HISS gives interstitial N2 in an amorphous In–Ga–Zn oxide with atomic ratio In:Ga:Zn = 1:1:2 (at a site beside a void where it rests at charge 0 as an N2 molecule, with N bonded to no metal, and N bonded to Zn at 2.49 Å, Fermi level at the conduction band minimum, against N2 gas) (remark: a learned potential made the glass; not checked against measurements; without dispersion; one site in one model) a formation energy (charge 0) of 1.99 eV. optB88-vdW//rev-vdW-DF2 gives adsorbed OH on Mo(110) with preadsorbed Cl at 8.9 atoms/nm² (1.12 nm² cell) (remark: the same calculation in rev-vdW-DF2 missed its lab check on clean surfaces; the layer rearranges into a higher form than its reference, and a lower one may exist) a formation energy (against H2O(g) and H2(g)) of -0.74 eV and a change in adsorption energy from the clean surface (positive if weaker) of 0.72 eV. rev-vdW-DF2 predicts that SiBrCH3 adsorbed on the silicon-terminated (021) face of the C49 polymorph of TiSi2 (a axis shortest, b axis longest) (remark: this method missed its lab check; some starts fell apart, so it may be short-lived) has a formation energy (against CH4(g), SiH4(g), HBr(g) and H2(g)) of -1.39 eV. r2SCAN+rVV10//rev-vdW-DF2 predicts that CH2CH(CH)O/Ir(111) (remark: the same calculation in rev-vdW-DF2 missed its lab check) has a formation energy (against CH4(g), H2O(g) and H2(g)) of 3.62 eV.